DFT results

Crystal  Space group  Method  C44 [GPa]  Poisson's ratio (Hill)  Polycrystalline longitudinal sound velocity [km s⁻¹]  Aggregate shear-wave velocity V_S [km s⁻¹]  θ_D from elastic constants [K]
CdZn2Se3  I-4m2  PET-OMAD-S (machine-learned potential)  30.96  0.326  3.994  2.027  234.0